First-principles data

crystal, space group, case, theory, remark, result
Sr2Pt3InGe4, P-4m2, "neutral v_{Pt} (5-fold site), 30-atom supercell, referenced to the pure elements", AM05, doubtful: it includes the strain energy of another functional's geometry, ΔEf 2.08 eV
UFe2CSi, Cmcm, -, DFT (PBEsol), -, a 3.667 Å; lattice parameter b 10.59 Å; lattice constant c 6.433 Å; mass per unit volume 10.37 g/cm3; mean nearest-neighbor separation 2.028 Å; shortest interatomic distance d_min 1.770 Å